Simulation summary

Calculations on Ag on Zn's site next to a vacancy of Zn in wurtzite ZnO (P63mc) (charge +1, spin 1, about C1 symmetry, nucleus: Ag with 4 O at 1.89 to 2.25 Å, part of the defect, 4.67 Å from the atom with the most spin) with r2SCAN on HSE06 geometries (remark: transition-metal guests' couplings missed their lab check; the ground state is unsure) yield an isotropic component of the silver-107 hyperfine tensor of 1.61 MHz and a (A∥ − A_iso)/2 for ¹⁰⁷Ag of 0.56 MHz.